At the HSE12s level, Mn3IrRhSe8 (Cm) (at 4 GPa) (remark: not the ground state) shows a calculated band gap Eg of 0.00 eV. At the r2SCAN level, CaMg2CrSe4 (Fmmm) (remark: not the ground state) shows a calculated band gap Eg of 0.30 eV. According to SCAN, La2FeRhO6 (R-3) has a calculated band gap Eg of 1.04 eV. According to MN15-L, CaSn2 (R-3m) has a calculated band gap Eg of 0.00 eV.